4H-CSi, point defect B$_\text{C}$, 4H polytype, quasi-cubic (k) C site, neutral, 1 unpaired electron, 1e20 defects/cm³, averaged over directions by r²SCAN + T-matrix and Boltzmann transport (remark: this method missed its lab check; leaves out scattering by the defect's spin or reorientation; rough, as its electronic state depends on the k-points; the force constants are rough) -> lattice thermal conductivity at 200 K 351 W/(m K), lattice thermal conductivity at 400 K 156 W/(m K), lattice thermal conductivity at 600 K 105 W/(m K)